Computed values

Formula  Symmetry  System  Theory  Volume [Å³ per atom]
silver zirconium chloride (Ag₂ZrCl₆)  R-3  -1% biaxial strain in the (0001) plane  rVV10  25
PtCoO2  R-3m  -1.2% biaxial strain in the (0001) plane  SCAN  10